Calculated properties

Within DFT-PBEsol, the Zr$_2$S$_3$(010) surface (space group C2/m, no. 12) (d$_{slab}$ = 5.4 Å) is found to have a workfunction of 4.45 eV.

the Hf$_3$ZrFe$_4$(110) surface (space group P4/mmm, no. 123) (d$_{slab}$ = 4.4 Å) was studied in DFT-PBEsol, where its workfunction equals 3.93 eV.

Within DFT-r2SCAN, the CaLa$_2$P(11-20) surface (space group R-3m, no. 166) (d$_{slab}$ = 4.0 Å) is found to have a workfunction of 2.44 eV.

Within r2SCAN+SOC, the (110) surface of Pd2Cu2Sn (space group C2/m) (10.1 Å film) is found to have a workfunction of 4.38 eV.

Within DFT (LDA), the (100) surface of HfTiZnGa (space group I-4m2) (4.1 Å film) is found to have a workfunction of 4.02 eV.

Within DFT-PBEsol, a (001) film of NiCu3 (about 13 Å thick ({10-10} on the underlying hexagonal axes), with Ag for the outermost Cu) is found to have a workfunction of 4.66 eV.

A (10-10) film of Sr$_2$CaAg$_6$ (~7 Å slab cut parallel to {11-20} of the hexagonal parent structure, with Cd occupying the outermost Ag sites) was studied in DFT (LDA), where its workfunction equals 3.70 eV.

Within DFT-HSE06, a (001) film of Ir$_6$NiGa$_5$ (approximately 13 Å thick, {110} in cubic notation, with cadmium replacing the outermost gallium) (remark: doubtful) is found to have a workfunction of 4.72 eV.

The (10-10) surface of SrNiCu2Ga4 (space group R-3m) (4.7 Å film) was studied in DFT-PBEsol, where its workfunction equals 3.79 eV.

Within DFT-HSE06, the Hf$_4$MoGe$_3$(101) surface (space group I4/mcm, no. 140) (d$_{slab}$ = 11.7 Å) is found to have a workfunction of 3.77 eV.

Within DFT-PBEsol, the CrSi2-type TaGe$_2$(11-20) surface (d$_{slab}$ = 9.1 Å) is found to have a workfunction of 4.20 eV.

the Mg$_2$Pd$_3$Sb(11-20) surface (space group P-3m1, no. 164) (d$_{slab}$ = 9.1 Å) was studied in r2SCAN+D3(BJ), where its workfunction equals 4.13 eV.